Simulation summary

HSE06 on r²SCAN geometries gives an O atom (bonded to 2 In and 2 Zn; to 2 In and 3 Zn without the defect; 2.65 Å from the defect) at an O vacancy (charge +2; the missing O was bonded to 1 In and 3 Zn; nearest metals Zn at 2.0 Å, Zn at 2.1 Å, Zn at 2.5 Å, In at 2.8 Å and In at 2.9 Å) in amorphous In-Zn oxide (In:Zn = 1:2) (remark: such values missed their lab check; a learned potential made the glass; includes a lasting rearrangement of the glass) a ¹⁷O C_Q of 2.91 MHz.
HSE06 on r²SCAN geometries predicts that an O atom (bonded to 1 In, 1 Ga and 1 Zn; 3.61 Å from the defect) at an O vacancy holding one H (charge -1; as H on metal; the missing O was bonded to 1 In and 2 Zn; nearest metals Zn at 1.6 Å, Zn at 1.8 Å, In at 1.8 Å, Zn at 2.8 Å and In at 2.9 Å) in amorphous InGaZnO_x (In/Ga/Zn molar ratio 1/1/4) (remark: such values missed their lab check; a learned potential made the glass; metals trap two of the electrons, and in HSE06 such forms are almost never as stable as charge +1) has a ¹⁷O C_Q of 4.95 MHz.